* SiO2(101) (α-cristobalite, 4.9 NH2/nm²), band of the antisymmetric N-H stretch of NH2 bonded to Hf and Si (one mode per cell) at the reacting site after the step N-H* + HfCl4 → N-HfCl3* + HCl, cell covering 1.6 square nanometres: HSE06-D3(BJ) (remark: one of several forms of this termination; the product may have lower forms) d_avg of the bonds involved in the stretching mode 1.017 Å
* bare (0001) facet of β-phase Si3N4, band of the C-H stretch of CH3 bonded to C (mixed with the C-H stretch of CH2 bonded to C and N; the 2nd highest in wavenumber of 3 such; one mode per cell) at the reacting site after the step Hf(NEtMe)4 → Hf(NEtMe)3* + NEtMe*, cell covering 1.5 square nanometres: DFT (PBEsol) (remark: the product may have lower forms) d_avg of the bonds involved in the stretching mode 1.115 Å
* Si(100)-(2×1), with one OH and one H on each dimer, and every OH on the same side of the row, band of the symmetric C-H stretch of CH3 bonded to N (3 modes per cell) at the reacting site after the step O-H* + Hf(NEtMe)4 → O-Hf(NEtMe)3* + HNEtMe, 1.2 nm² cell: rev-vdW-DF2 (remark: the product may have lower forms) d_avg of the bonds involved in the stretching mode 1.109 Å
* Si0.5Ge0.5(100)-(2×1), with one H on each dimer atom, band of the symmetric Mo-O stretch of O bonded to Mo (one mode per cell) at the reacting site after the step Si-H* + MoO2Cl2 → Si-MoO2Cl* + HCl, 1.2 nm² cell: r2SCAN+rVV10 (remark: one random arrangement of the alloy; the product may have lower forms) d_avg of the bonds involved in the stretching mode 1.686 Å, longitudinal Cartesian force constant between the bonded atoms 49.1 eV/Å²
* hydroxylated α-Al2O3(0001) slab bearing 15.3 bridging OH per square nanometer of surface, band of the Mo-Cl stretch of Cl bonded to Mo (2 modes per cell) at the reacting site after the step O-H* + MoCl5 → O-MoCl4* + HCl, cell covering 1.4 square nanometres: r2SCAN+rVV10 (remark: the product may have lower forms) d_avg of the bonds involved in the stretching mode 2.336 Å, longitudinal Cartesian force constant between the bonded atoms 9.6 eV/Å²